Simulation summary

formula; symmetry; functional; r2SCAN electronic dielectric constant
As₂O₅; #15; r2SCAN meta-GGA; 3.70
Li₄Ca₃Si₂N₆; #15; r2SCAN meta-GGA; 4.64